DFT results

At the r²SCAN level, hexagonal Li2O2 [#194] shows a total magnetic moment per atom of 0.00 μB/atom. According to r²SCAN, cubic Fe5Co8Ga3 [#221] has a total magnetic moment per atom of 1.56 μB/atom. At the r²SCAN level, monoclinic BeB7 [#8] shows a total magnetic moment per atom of 0.00 μB/atom. At the r2SCAN+rVV10 level, orthorhombic CaAgN [#70] shows a total magnetic moment per atom of 0.00 μB/atom. According to r2SCANh, monoclinic La2BiH3 [#12] has a total magnetic moment per atom of 0.00 μB/atom. At the GGA-PBE level, monoclinic Y4Co5 [#12] shows a total magnetic moment per atom of 0.00 μB/atom. According to r²SCAN, CsMnIO6 [P312] has a total magnetic moment per atom of 0.00 μB/atom. According to r2SCAN+rVV10, monoclinic Cs2RbMnCl6 [#12] (remark: the magnetic order is undecided) has a total magnetic moment per atom of 0.40 μB/atom. At the r²SCAN level, Fe2Co2Ni [R-3m] shows a total magnetic moment per atom of 2.09 μB/atom. At the GGA-PBE level, monoclinic LiZnH2(BH4) [#9] shows a total magnetic moment per atom of 0.00 μB/atom. According to GGA-PBE, trigonal Rb3GdV2O8 [#164] has a total magnetic moment per atom of 0.00 μB/atom. According to r2SCAN+D4, monoclinic SiH2F2·H2O [#4] has a total magnetic moment per atom of 0.00 μB/atom.